Computed values

| crystal | system | theory | remark | CQ(⁹¹Zr) [MHz] | electric field gradient asymmetry parameter | Voronoi spin population of the atom [electrons] | l = 0 projected spin population in the atom's PAW sphere [electrons] | net p-electron spin within the atom's projector augmented-wave sphere [electrons] | atomic d spin population ρd (PAW sphere) [electrons] |
|---|---|---|---|---|---|---|---|---|---|
| baddeleyite (zirconia) | Cd_Zr center, charge -1, spin 1/2, about C1 symmetry, nucleus: Zr with 7 O at 2.10 to 2.17 Å, 2.1 Å from the atom with the most spin | HSE | this charge is never the stable one | -37.2 | 0.10 | -0.018 | -0.003 | -0.001 | -0.013 |